Within PBE, Cu2 O8 S1 Se1 (space group No. 38) is found to have a harmonic average of the effective mass of holes over crystal directions of 1.832 m_0 and a highest spin moment of any atom of 0.787 μ_B.

diopside (calcium magnesium metasilicate) (space group No. 15) was studied in PW91 (remark: doubtful), where its harmonic average of the effective mass of holes over crystal directions equals 2.125 m_0.

Within r2SCAN+D4, a sheet of 4H-CdI2 (space group P63mc) (2 layers) is found to have a harmonic average of the effective mass of holes over crystal directions of 0.647 m_0.

As2Se3 (space group C2/m) was studied in PBE+D3(BJ), where its harmonic average of the effective mass of holes over crystal directions equals 0.243 m_0.

A two-dimensional crystal of ordered H2Mg0.5Cd0.5O2 (space group No. 12) (1 layer) was studied in PBEsol+D3(BJ) (remark: doubtful), where its harmonic average of the effective mass of holes over crystal directions equals 1.169 m_0.

YCl3 (yttrium(III) chloride) (space group No. 12) was studied in r2SCAN+D3(BJ), where its harmonic average of the effective mass of holes over crystal directions equals 1.489 m_0.

ordered AlP0.5As0.5 (space group No. 160) was studied in LDA, where its harmonic average of the effective mass of holes over crystal directions equals 0.274 m_0.

MgSO4 (space group Cmcm) was studied in r2SCAN, where its harmonic average of the effective mass of holes over crystal directions equals 2.587 m_0.

Cd2 Mg1 O6 Zn3 (space group No. 8) was studied in PBE, where its harmonic average of the effective mass of holes over crystal directions equals 0.416 m_0 and its excess enthalpy over a mechanical mixture of Cm CdZn2O3 and Cm CdMg2O3 equals -1.373 meV atom⁻¹.

ordered Zn0.25Cd0.25Hg0.5I2 (space group No. 121) was studied in LDA, where its harmonic average of the effective mass of holes over crystal directions equals 0.425 m_0, its max. Γ phonon freq. (computed cell) equals 215.2 cm^-1 and its excess enthalpy over a mechanical mixture of P-4m2 CdHgI4 and P-4m2 ZnHgI4 equals -1.017 meV atom⁻¹.

Within PBE+D3(BJ), ordered In0.5Ga0.5Se0.5Te0.5 (space group No. 8) is found to have a harmonic average of the effective mass of holes over crystal directions of 0.150 m_0.

Within PBE, ordered Mg0.25Zn0.5Cd0.25O (space group No. 6) is found to have a harmonic average of the effective mass of holes over crystal directions of 0.484 m_0.

A sheet of Sn5S7Se3 (space group Cm) (2 layers) was studied in PBE+D3(BJ), where its harmonic average of the effective mass of holes over crystal directions equals 0.404 m_0.

ordered WS1.5Se0.5 (space group No. 31) was studied in rev-vdW-DF2, where its harmonic average of the effective mass of holes over crystal directions equals 0.683 m_0.

Ba2 Na3 P3 Sr1 (space group No. 38) was studied in PBEsol, where its harmonic average of the effective mass of holes over crystal directions equals 0.316 m_0, its VRH shear modulus G equals 25.86 GPa, its Hill-averaged Young's modulus equals 63.13 GPa, its max. Γ phonon freq. (computed cell) equals 218.3 cm^-1, its excess enthalpy over a mechanical mixture of P-62m NaSrP and P-62m NaBaP equals 2.364 meV atom⁻¹ and its Hill-averaged Poisson ratio equals 0.221.

Li4SSe (space group R-3m) was studied in revTPSS, where its harmonic average of the effective mass of holes over crystal directions equals 0.648 m_0.

Within PBEsol, Nb2 O8 Sc1 Y1 (space group No. 3) (remark: doubtful) is found to have a harmonic average of the effective mass of holes over crystal directions of 2.357 m_0.

ordered Hf0.5Zr0.5Se2 (space group No. 13) was studied in rev-vdW-DF2 (remark: doubtful: the gap is so narrow that the bands may be inverted), where its harmonic average of the effective mass of holes over crystal directions equals 0.277 m_0.

ordered AlTa0.5Nb0.5O4 (space group No. 8) was studied in PBEsol, where its harmonic average of the effective mass of holes over crystal directions equals 2.779 m_0, its VRH shear modulus G equals 79.92 GPa, its Hill-averaged Young's modulus equals 210.2 GPa, its max. Γ phonon freq. (computed cell) equals 935.0 cm^-1, its excess enthalpy over a mechanical mixture of C2/m AlTaO4 and C2/m AlNbO4 equals 0.169 meV atom⁻¹ and its Hill-averaged Poisson ratio equals 0.315.

SnGe2S5O (space group P1) was studied in r2SCAN (remark: doubtful), where its harmonic average of the effective mass of holes over crystal directions equals 1.222 m_0.

Within PBE, ilmenite sodium antimonate (remark: doubtful) is found to have a harmonic average of the effective mass of holes over crystal directions of 4.478 m_0.

Within r2SCAN+D4, Al2 As3 In4 P2 Sb1 (space group No. 1) is found to have a harmonic average of the effective mass of holes over crystal directions of 0.193 m_0.

Within PBEsol, ordered Sc0.25In0.25Al0.5N (space group No. 6) (remark: doubtful) is found to have a harmonic average of the effective mass of holes over crystal directions of 1.408 m_0.

A sheet of In2TeSe (space group R3m) (2 layers) was studied in LDA, where its harmonic average of the effective mass of holes over crystal directions equals 1.510 m_0.